DFT results

Compound, Symmetry, Functional, Principal component of the electric field gradient at the lanthanum site [×10²¹ V/m²], Lanthanum electric field gradient (EFG) asymmetry parameter, Unsigned quadrupole coupling constant (QCC) of La [MHz], Highest-frequency La NQR line [MHz]
CeLa2Cs3S6, C2/m, r2SCAN+rVV10, 6.79, 0.00, 33.8, 7.25